Computed values

crystal & space group & theory & calculated minimum direct band gap [eV] & calculated density [g/cm3] & E$_{compound}$ − E$_{competing}$ phases [meV/atom] \\
\hline
KNaO & Fddd & DFT-HSE06 & 3.14 & 2.40 & 55 \\